DFT results

Calculations on Ag₃Ni₃TeO₈ (space group C2/m) with r²SCAN (remark: the magnetic order is undecided) yield a net spin moment of 0.1 μ_B/atom.
Calculations on ReAlGe (space group P4/nmm) with r²SCAN yield a net spin moment of 0.0 μ_B/atom.